Task: estimate the TASK result for H interstitial close to the Si(001)/Al2O3 interface (0.8 Å deep in a-Al2O3 beyond interface no. 2 (lower Si(001) face), attached to 1 O at charge state +1, to 1 Si at charge state -1) (remark: one site in one model; a metastable level in HSE06; the defect moves or rebonds away from this site; the same calculation in HSE06 missed its lab check).
Answer: defect level (+1/0) above EV of silicon 0.75 eV

Q: What does TASK give for a near-interface V_O–F complex for Al-doped HfO2/SiO2 on Si(001) (0.5 Å into the amorphous SiO2 from interface 2, the first interface of SiO2 with HfO2) (remark: one site in one model; the passivant doesn't stay bonded at the defect; includes a wider rearrangement of the stack; the same calculation in HSE06 missed its lab check)?
A: The defect level (+1/-1) above EV of silicon is 0.13 eV.

Task: estimate the r2SCAN result for the H-decorated O vacancy close to the interface of SiO2 on Si(001) (at a depth of 5.3 Å in amorphous SiO2 from interface 1) (remark: one site in one model; one charge is only metastable; the same calculation in HSE06 missed its lab check).
Answer: defect level (0/-1) above EV of silicon 1.17 eV

Task: estimate the HSE06 result for a Si vacancy defect near the (001) Si/Si3N4 interface (9.3 Å into Si from interface 1, 4-fold Si-coordinated site) (remark: one site in one model; the defect moves or rebonds away from this site; the carrier is trapped on other atoms nearby; this method missed its lab check).
Answer: defect level (-1/-2) above EV of silicon 1.01 eV, EC − Et (-1/-2, Si) 0.12 eV, ε(-1/-2) − E_VBM, a-Si3N4 2.58 eV and (-1/-2) charge transition level below the CBM of amorphous Si3N4 1.86 eV

Q: What does HISS give for an O vacancy near the interface of Hf0.5Zr0.5O2/SiO2 on Si(001) (depth 1.0 Å in a-SiO2 from interface 4, the lower face of Si(001), with 2 Si nearest neighbours) (remark: one site in one model; one charge is only metastable; not converged with the cell's size; the same calculation in HSE06 missed its lab check)?
A: The defect level (+2/0) above EV of silicon is -0.01 eV.

Task: estimate the TASK result for a Si dangling bond (backed by three Si, a centre of the Pb family) with N in place of the Si near the interface of Si2N2O on Si(001) (0.9 Å into the Si from interface 1) (remark: one site in one model; one charge is only metastable; a nearby site is lower; a lower state of another sort isn't counted; the same calculation in HSE06 missed its lab check).
Answer: defect level (+1/0) above EV of silicon -0.52 eV

Q: What does HSE06 give for a Si vacancy with added 4 H near the interface of HfO2 on Si(001) (3.1 Å into the Si from interface 1, the upper (001) face of Si against HfO2) (remark: one site in one model; its depth differs with its charge; this method missed its lab check)?
A: The defect level (+2/+1) above EV of silicon is 0.25 eV and the defect level (+1/0) above EV of silicon is 0.50 eV.

Task: estimate the HSE06 result for interstitial Si near the interface of Si4O5N2 on Si(001) (1.6 Å into the Si from interface 1, bonded to 1 N + 1 O + 1 Si at charge +2, bonded to 2 Si at charge -1) (remark: one site in one model; a metastable level; the defect moves or rebonds away from this site; its depth differs with its charge; this method missed its lab check).
Answer: defect level (+2/+1) above EV of silicon 0.58 eV, EC − Et (+2/+1, Si) 0.55 eV, ε(+2/+1) − E_VBM, a-Si4O5N2 3.07 eV and (+2/+1) charge transition level below the CBM of amorphous Si4O5N2 2.93 eV